We ran MACE-MPA-0 (machine-learned potential) on RhCo2 (Immm) and found that its cell volume per atom is 12.3 Å3/atom.
When neutral V$_\text{K}$ (next to 6 Cl) in K$_3$Cl$_2$Br (P$\bar{6}$m2, no. 187) (24-atom cell, from the pure elements) is calculated with PBE, the formation energy is 4.62 eV.
We ran r2SCAN on a two-dimensional crystal of WSSe (remark: doubtful) and found that its IP is 5.96 eV.
We ran PBEsol on the B$_2$CS (11$\bar{2}$0) surface (R3m, no. 160) (5.8 Å film) and found that its E$_{surf}$ is 1.32 J/m2.
We ran rev-vdW-DF2 on WMoSeTe$_3$ (P3m1, no. 156) and found that its lattice constant a is 3.487 angstrom and its c-axis lattice parameter is 13.83 angstrom.
When NaCrSe2 (R-3m) is calculated with LAK, the largest local magnetic moment (spin contribution) is 3.127 μ_B. When it is measured, the ordered moment is 2.3 μB (for Cr, neutron diffraction).
We ran PBEsol on the (11-20) surface of K4ZnPAs (R3m) (11.3 Å film) and found that its computed VBM–CBM gap is 0.59 eV.
We ran r2SCAN+rVV10 on Au (Fm-3m) and found that its D(E) averaged from about 0.4 eV below to about 0.4 eV above E$_F$ is 0.286 states/eV per atom, its G$_H$ is 21.99 GPa, its Young's modulus E in the Hill approximation is 63.23 GPa, its single-crystal elastic constant C11 is 185.3 GPa, its single-crystal elastic constant C12 is 160.1 GPa and its single-crystal elastic constant C44 is 31.93 GPa. In the lab, it shows a shear modulus of 27 GPa (polycrystal, pure, annealed), a Young's modulus of 77 GPa (293 K), a C11 of 186 GPa (single crystal, 298 K, adiabatic), a C12 of 157 GPa (single crystal, 298 K, adiabatic) and a C44 of 42 GPa (fcc, 298 K).
We ran PBEsol on AuInTe$_2$ (P3m1, no. 156) (remark: doubtful) and found that its mean Fermi speed is 3.227 10⁵ m/s.
When Mg$_\text{In}$ (site 2 of 2) in In$_2$GaAl$_2$N$_5$ (R3m, no. 160) (1 in 6) is calculated with PBEsol (remark: doubtful), the net spin magnetization integrated over the cell is 0.195 μ_B and the largest local magnetic moment (spin contribution) is 0.041 μ_B.
When Co3 Ir3 Mo1 Ti1 (Pm, #6) is calculated with SevenNet-l3i5 (machine-learned potential), the heat of formation is -0.34 eV/atom.
When the CoNi$_2$Al$_3$ (110) surface (P4/mmm, no. 123) (6.0 Å film) is calculated with PET-OMAD-S (machine-learned potential), the E$_{surf}$ is 1.89 J/m2.
We ran PBEsol on O$_\text{B}$ (site 1 of 2) in Rh$_6$B$_2$Sn$_5$ (P$\bar{6}$2m, no. 189) (1 in 4) and found that its lattice constant a is 6.580 angstrom, its c-axis lattice parameter is 5.557 angstrom, its average distance from the dopant site to its 6 nearest neighbors is 2.211 angstrom and its volumetric strain based on volume per atom is 0.188 %.
When titanium(IV) oxide(B) is calculated with r2SCAN, the computed direct gap E$_g$,dir is 3.392 eV. In the lab, TiO2 (anatase, I41/amd) shows a smallest direct gap of 3.5 eV.
We ran vdW-DF-C09 on the InScO$_3$ (100) surface (C2/m, no. 12) (17.5 Å film) and found that its computed VBM–CBM gap is 1.93 eV.
When the (11-20) surface of BiRuO3 (R3c) (5.8 Å film) is calculated with PBE, the avg. NN distance r$_{NN}$ is 2.004 angstrom, the distance between the top and bottom atomic planes of the slab is 4.987 angstrom and the shortest interatomic distance d$_{min}$ is 1.825 angstrom.
When the TiRuNiGa (110) surface (P4mm, no. 99) (6.5 Å film) is calculated with PET-MAD-S 1.6 (machine-learned potential), the E$_{surf}$ is 1.85 J/m2.
When a (11$\bar{2}$0) slab of aluminum(III) oxide (Al$_2$O$_3$) (R$\bar{3}$, no. 148) (9.7 Å film) is calculated with PBE, the avg. NN distance r$_{NN}$ is 1.821 angstrom, the distance between the top and bottom atomic planes of the slab is 9.177 angstrom and the shortest interatomic distance d$_{min}$ is 1.712 angstrom.
We ran PET-OMat-S (machine-learned potential) on a neutral Se-on-S antisite in Ge2SSe (Pmn21) (32-atom cell, from the pure elements) (remark: doubtful: it includes the strain energy of another functional's geometry) and found that its formation energy is 0.09 eV.
When Mg$_2$GeSiN$_4$ (Pc, no. 7) is calculated with PBE, the computed widest band gap in the vicinity of the Fermi level is 3.225 eV and the computed energy of the lowest unoccupied state relative to the highest occupied state is 3.225 eV.
We ran PBEsol on the Ta$_2$MoCo (110) surface (Fm$\bar{3}$m, no. 225) (4.4 Å film) and found that its avg. NN distance r$_{NN}$ is 2.495 angstrom, its distance between the top and bottom atomic planes of the slab is 2.166 angstrom and its shortest interatomic distance d$_{min}$ is 2.469 angstrom.
We ran r2SCAN+D3(BJ) on K$_2$SeS$_2$ (Cmc2$_1$, no. 36) and found that its cell volume per atom is 27.0 Å3/atom.
When a neutral In-on-Sc antisite (site 1 of 2) in Sc2In2GaN5 (Cm) (30-atom cell) is calculated with r2SCAN, the average outward displacement of the defect's nearest neighbors is 0.033 angstrom and the maximum change in position of a host atom is 0.058 angstrom.
When N-site C ($\mathrm{C_{N}}$) (site 1 of 8) in Al$_{2}$GaInN$_{4}$ (Cm) (1 in 16) is calculated with PBEsol (remark: doubtful), the net spin magnetization integrated over the cell is 0.125 μ_B and the largest local magnetic moment (spin contribution) is 0.036 μ_B.
We ran PBEsol on a two-dimensional crystal of AlGa$_7$Te$_2$Se$_2$S$_4$ and found that its computed VBM–CBM gap is 1.48 eV.
We ran r2SCAN on neutral O$_\text{i}$ in Re$_2$C (P6$_3$/mmc, no. 194) (24-atom cell) and found that its D(E) averaged from about 0.4 eV below to about 0.4 eV above E$_F$ is 0.342 states/eV per atom.
When AlGa$_5$NP$_2$As$_3$ (Cm, no. 8) is calculated with PET-MAD-S 1.6 (machine-learned potential), the heat of formation is -0.43 eV/atom.
When the rock-salt potassium fluoride (001) surface (10.6 Å film) is calculated with HSE06@PBE, the computed direct gap E$_g$,dir is 7.162 eV. Measurements on bulk KF (Fm-3m) find a band gap of 10.5 eV.
We ran PBE on the Al$_5$P$_2$As$_3$ (11$\bar{2}$0) surface (R3m, no. 160) (4.0 Å film) and found that its IP is 5.78 eV.
When As substituting for S (next to 2 Nb and 1 W) in VW2NbS8 (Pmm2) (6.25% As) is calculated with PBE+D3(BJ), the lattice constant a is 3.177 angstrom, the b is 11.93 angstrom, the c-axis lattice parameter is 5.525 angstrom, the average distance from the dopant site to its 3 nearest neighbors is 2.626 angstrom and the volumetric strain based on volume per atom is -0.045 %.
When neutral V$_\text{O}$ in CdFeO$_2$ (R$\bar{3}$m, no. 166) (28-atom cell, from the pure elements) is calculated with PBE, the formation energy is 2.51 eV.
We ran PBEsol on neutral V$_\text{In}$ (site 4 of 4) in In$_4$AlP$_5$ (Cm, no. 8) (30-atom cell) (remark: doubtful) and found that its net spin magnetization integrated over the cell is 0.247 μ_B and its largest local magnetic moment (spin contribution) is 0.062 μ_B.